Computed values

r2SCAN gives Co5Pt2Cu (P3m1, trigonal) (+0.5% biaxial strain in the (0001) plane) a density of states N(E) averaged over approximately E_F ± 0.2 eV of 0.789 states/eV per atom, a spin polarisation near the Fermi level of -63.85 % and a largest local spin magnetic moment μ_spin of 2.067 Bohr magnetons. rev-vdW-DF2 gives TiPtS2Se2 (P-3m1) (+3% biaxial strain in the (0001) plane, other dimensions held) (remark: doubtful) a density of states N(E) averaged over approximately E_F ± 0.2 eV of 0.336 states/eV per atom. revPBE predicts that LaPt2Ge2 (I4/mmm, tetragonal) (at 8 GPa) has a density of states N(E) averaged over approximately E_F ± 0.2 eV of 0.613 states/eV per atom. SCAN predicts that Ga3AlN3P (P3m1, trigonal) (+6.75% shear strain between [0001] and [1-100]) has a density of states N(E) averaged over approximately E_F ± 0.2 eV of 0.053 states/eV per atom. PBE+D3(BJ) gives PbSiAs2 (P3m1, trigonal) a density of states N(E) averaged over approximately E_F ± 0.2 eV of 0.130 states/eV per atom. r²SCAN+rVV10 predicts that Ca4AlBi (P4mm, tetragonal) has a density of states N(E) averaged over approximately E_F ± 0.2 eV of 0.654 states/eV per atom. PBE gives MnFePdNi5 (Amm2) (-3.6% uniaxial strain along [010], other dimensions held) a density of states N(E) averaged over approximately E_F ± 0.2 eV of 0.708 states/eV per atom, a spin polarisation near the Fermi level of -42.56 %, a largest local spin magnetic moment μ_spin of 3.382 Bohr magnetons, a strain energy E_s of 12.85 meV/atom and a longitudinal stress in uniaxial tension (+) or compression (−) of -9.940 GPa. rev-vdW-DF2 gives HfTaTi2Si4 (Pmmm, orthorhombic) a density of states N(E) averaged over approximately E_F ± 0.2 eV of 0.571 states/eV per atom. PBEsol gives a sheet of HfNbSe3Te a density of states N(E) averaged over approximately E_F ± 0.2 eV of 0.459 states/eV per atom. LDA predicts that zinc blende VN (F-43m, cubic) has a density of states N(E) averaged over approximately E_F ± 0.2 eV of 0.929 states/eV per atom, an average band velocity magnitude at E_F of 2.523 10⁵ m/s and a largest local spin magnetic moment μ_spin of 0.000 Bohr magnetons. PBE predicts that Ru2CoNi (Pmmm, orthorhombic) has a density of states N(E) averaged over approximately E_F ± 0.2 eV of 1.282 states/eV per atom, an average band velocity magnitude at E_F of 3.371 10⁵ m/s, a spin polarisation near the Fermi level of -6.50 % and a largest local spin magnetic moment μ_spin of 1.194 Bohr magnetons. r2SCAN predicts that Au3CuSn2 (Immm) has a density of states N(E) averaged over approximately E_F ± 0.2 eV of 0.313 states/eV per atom. PBEsol predicts that NbTi3Si3Ge (Pm, monoclinic) (+1.5% shear strain between [010] and [001]) has a density of states N(E) averaged over approximately E_F ± 0.2 eV of 0.595 states/eV per atom, a strain energy E_s of 1.819 meV/atom and a shearing stress of 2.606 GPa. rev-vdW-DF2 predicts that Ge2InBiTe5 (P3m1, trigonal) has a density of states N(E) averaged over approximately E_F ± 0.2 eV of 0.322 states/eV per atom. r²SCAN+rVV10 predicts that ordered Ba0.5Ca0.5Si2 (P-3m1, trigonal) (on the lattice of BaSrSi4) has a density of states N(E) averaged over approximately E_F ± 0.2 eV of 0.201 states/eV per atom. LDA gives MgSnSb2 (R3m, rhombohedral) (remark: doubtful) a density of states N(E) averaged over approximately E_F ± 0.2 eV of 0.170 states/eV per atom. PBEsol predicts that Cs2CuInCl6 (Fm-3m, cubic) (remark: doubtful) has a density of states N(E) averaged over approximately E_F ± 0.2 eV of 0.096 states/eV per atom. PBE gives Au2CuClBr2 (P3m1) (on the lattice of Ag2CuClBr2) (remark: doubtful) a density of states N(E) averaged over approximately E_F ± 0.2 eV of 0.299 states/eV per atom. LDA gives V3Mn3Sn2 (Pm, monoclinic) (-2% uniaxial strain along [010]) a density of states N(E) averaged over approximately E_F ± 0.2 eV of 0.983 states/eV per atom, a spin polarisation near the Fermi level of 1.88 % and a largest local spin magnetic moment μ_spin of 1.279 Bohr magnetons. PBE gives NaTl-type LiCd (Fd-3m, cubic) a density of states N(E) averaged over approximately E_F ± 0.2 eV of 0.333 states/eV per atom and an average band velocity magnitude at E_F of 10.27 10⁵ m/s. LDA predicts that rock salt InP (Fm-3m, cubic) has a density of states N(E) averaged over approximately E_F ± 0.2 eV of 0.515 states/eV per atom and an average band velocity magnitude at E_F of 7.836 10⁵ m/s. LDA gives BaCuPbO4 (I4mm, tetragonal) (+2.25% biaxial strain in the (100) plane) a density of states N(E) averaged over approximately E_F ± 0.2 eV of 0.436 states/eV per atom. revPBE+D3(BJ) predicts that ordered Ge0.5Si2Sn0.5C2 (R3m, rhombohedral) has a density of states N(E) averaged over approximately E_F ± 0.2 eV of 0.119 states/eV per atom. PBEsol predicts that ordered In0.6Ga0.4As0.2Sb0.8 (R3m, rhombohedral) (-0.8% biaxial strain in the (0001) plane) has a density of states N(E) averaged over approximately E_F ± 0.2 eV of 0.071 states/eV per atom, a strain energy E_s of 1.236 meV/atom and a half-trace of the in-plane stress tensor (compression negative) of -0.766 GPa.